DFT results

| compound | space group | functional | result |
|---|---|---|---|
| Co₄MnGe₆ | I4̄2m | DFT-r2SCAN | volume magnetization μ0M 0.37 T; spin polarization P at the Fermi energy 0.0 % |
| hexagonal tungsten carbide | P6̄m2 | DFT-r2SCAN | absorption cross section per unit volume of a small sphere in water from 400 to 700 nm 4.7 μm²/μm³; absorption cross section per unit volume of a small sphere in water from 700 to 1350 nm 2.3 μm²/μm³ |
| BiSn₂Ag₂ | P4/mbm | DFT-r2SCAN | Ag-site Vzz -3.00 ×10²¹ V/m²; EFG asymmetry parameter η at the Ag site 0.93; Sn-site Vzz -8.77 ×10²¹ V/m²; EFG asymmetry parameter η at the Sn site 0.42; Bi-site Vzz -3.68 ×10²¹ V/m²; EFG asymmetry parameter η at the Bi site 0.00 |
| NiBa₂F₆ | P3̄m1 | r2SCAN+U | Pugh's ductility index (B/G) 2.15; speed of longitudinal sound waves 4.78 km/s; shear wave velocity 2.56 km/s; mean sound velocity vm 2.86 km/s; TD 350 K; minimum lattice thermal conductivity 0.93 W/m-K |
| BiHf₂As | R3m | DFT-r2SCAN | imaginary part of the interband dielectric function at 3 eV 15; imaginary part of the interband dielectric function at 5 eV 11 |
| Zr₄HfSc₃ | Pmn2₁ | DFT-r2SCAN | heat of formation 0.01 eV per atom |
| AgCaSb | P6₃mc | r2SCAN+rVV10 | shear modulus G 33.6 GPa; E-modulus 84.6 GPa; lateral contraction ratio ν 0.26; density 6.08 g/cm^3; bulk modulus −V(∂P/∂V) 56.1 GPa; universal anisotropy index A^U 0.21 |
| VS₂Cl₂ | C2/m | DFT-HSE06 | calculated band gap Eg 2.49 eV |
| BaMgGaSn2 | I-4m2 | DFT-r2SCAN | plasma frequency ωp 3.95 eV; rms electron group velocity at EF 6.00 ×10⁵ m/s; ρ·λ 20.1 ×10⁻¹⁶ Ω m²; lowest plasma frequency ωp 3.25 eV; ωp,max 5.08 eV; best-axis ρλ 12.3 ×10⁻¹⁶ Ω m² |
| BiAg₂S₃ | P1̄ | DFT-HSE06 | calculated band gap Eg 0.00 eV |
| LiZnPO₄·H₂O | Pna2₁ | DFT-r2SCAN | size of the Zn NMR quadrupolar coupling CQ 7.04 MHz; highest NQR transition frequency for Zn 2.06 MHz; P-site Vzz -0.75 ×10²¹ V/m²; EFG asymmetry parameter η at the P site 0.71 |
| Gd₂W₃O₁₂ (gadolinium tungstate) | Pbcn | DFT-r2SCAN | electron effective mass along c 1.8 m_0; electron effective mass along b 2.0 m_0; electron effective mass along a 7.0 m_0 |